First-principles data

| Formula | System | Theory | Remark | Result |
|---|---|---|---|---|
| amorphous In-Ga-Zn oxide (In:Ga:Zn = 4:1:1) | O atom (neighbours In at 2.06 Å (which has 5 O), Zn at 2.13 Å (5 O), In at 2.15 Å (6 O), In at 2.29 Å (7 O)), defect-free, quenched sample 7, 1 eV broadening, energy scale calibrated to ZnO's measured peak | LAK with a full core hole on r2SCAN geometries | not checked against measurements; a learned potential made the glass | maximum cross-section σ_max of the 1st of 2 O K-edge absorption peaks 1.06 Mb; O K-edge XAS intensity at the top of peak 2 of 2 (as a cross section) 0.76 Mb |
| amorphous In-Ga-Zn-O (In:Ga:Zn = 1:1:4) | O atom (neighbours Ga at 1.85 Å (which has 4 O), Zn at 1.91 Å (4 O), In at 2.11 Å (5 O)), melt-quench model no. 5, without defects, 1 eV smearing, energy calibration from the experimental ZnO peak position | r2SCAN with a full core hole | not checked against measurements; a learned potential made the glass | maximum cross-section σ_max of the 1st of 4 O K-edge absorption peaks 0.90 Mb; O K-edge XAS intensity at the top of peak 2 of 4 (as a cross section) 0.79 Mb; σ_abs at the 3rd of 4 O K-edge peaks 0.63 Mb; maximum cross-section of the 4th of 4 peaks in the O K-edge absorption spectrum 0.41 Mb |